Simulation summary

At the optB88-vdW//rev-vdW-DF2 level, the decomposition of chemisorbed or physisorbed CO2 to surface-bound CO and O on Al/Sc-terminated Al3Sc(111) (remark: the same calculation in rev-vdW-DF2 missed its lab check) shows an Ea from the adsorbed reactant of 0.32 eV and a transition-state level on the energy profile, with the gas-phase reactant as zero of -1.03 eV.
According to HSE06 + Boltzmann transport with a constant mean free path, Ti8C5 (titanium carbide) (space group R-3m, no. 166) (at the r2SCAN equilibrium geometry) (remark: the same calculation in r2SCAN missed its lab check) has an apparent carrier concentration from the magnitude of the mean Hall coefficient at 295 K of 1.96 ×10²² cm⁻³ and a Hall mobility at 295 K divided by the mean free path in nm of 0.904 cm²/Vs.
At the scalar-relativistic MP2 level, an isolated Be⁰–Na⁰ atom pair (state: lowest found, energy reference: free atoms) (remark: not checked against measurements) shows an interatomic potential energy U(r) at r = 1.2 Å of 8.964 eV, an interatomic potential energy U(r) at r = 1.3 Å of 7.068 eV, an interatomic potential energy U(r) at r = 1.4 Å of 5.640 eV, an interatomic potential energy U(r) at r = 1.5 Å of 4.503 eV, an interatomic potential energy U(r) at r = 1.6 Å of 3.573 eV and an interatomic potential energy U(r) at r = 1.8 Å of 2.201 eV.
According to PBE0-D3(BJ)/SMD//B3LYP-D4 with no outer waters, the aqueous conversion of [Ni(SO4)(OH)(H2O)4]⁻ (octahedral, triplet, ligand bound by 1 sulfuryl O) to [Ni(SO4)(OH)(H2O)3]⁻ (octahedral, triplet, ligand bound by 2 sulfuryl O) (balanced by liquid water; ligand, in any protonation state: sulfate) (remark: not checked against measurements) has a ΔG⦵ at 25 °C of 5.7 kJ/mol.
According to CCSD(T)//ωB97X-D3(BJ), the gas-phase dissociation SiMe2(iBu) → SiMe2 + iBu (remark: not checked against measurements) has a bond dissociation energy (BDE) at 0 K of 2.56 eV.
According to ωB97X-D3(BJ), gaseous HCS⁻ (singlet, anion of: thioformyl radical) has a zero-point energy correction of 0.303 eV.
At the r2SCAN level, B segregant at the N-terminated Ru(0001)/TiN(111) coincidence interface (area per solute 1.01 nm², supercell with 16:13 surface cells, rotation angle 13.9°, in-plane strains in TiN of 0.3% and 0.3%) (remark: not checked against measurements; an idealized interface, with no sites tried inside the TiN) shows an energy to move a solute from an interstitial site in bulk Ru to the Ru fracture surface (negative if bound) of -1.16 eV.
According to r2SCAN, H interstitial in amorphous In-Ga-O (In:Ga = 3:1) (remark: a learned potential made the glass; the activation energy is too high, to judge by measurements) has a sample-to-sample standard deviation of the long-range migration barrier out of the deepest site, charge state +1 of 0.19 eV.